Simulation summary

| formula | space group | functional | remark | E − E(Pmmm) [meV per atom] |
|---|---|---|---|---|
| tetragonal CsPbI2Br | P4/mmm | r2SCAN | doubtful: it includes the strain energy of another functional's geometry | -20.05 |